First-principles data

Task: estimate the LDA result for Ni₃Sb₂ (Ibam) (+2% biaxial strain in the (001) plane).
Answer: electronic DOS in a window of about ±0.2 eV centered on the Fermi energy 0.458 states/eV per atom

Q: What does vdW-DF-cx give for PdMnFe₂ (Fm3̄m) (at 20 GPa)?
A: The electronic DOS in a window of about ±0.2 eV centered on the Fermi energy is 1.954 states/eV per atom, the ⟨vF⟩ is 1.685 10⁵ m/s, the electron spin polarization in an energy window around EF is -15.80 % and the maximum local spin moment is 2.303 μ_B.

Q: What does PBEsol give for ordered Nb₃Al₀.₅Ga₀.₅ (Pm3̄)?
A: The electronic DOS in a window of about ±0.2 eV centered on the Fermi energy is 1.391 states/eV per atom.

Task: estimate the PBEsol result for RuSrBa₂S₆ (I4/m) (at 4.5 GPa) (remark: doubtful: the average over energy may be far from the value at the Fermi level itself, and can even change the other way).
Answer: electronic DOS in a window of about ±0.2 eV centered on the Fermi energy 0.515 states/eV per atom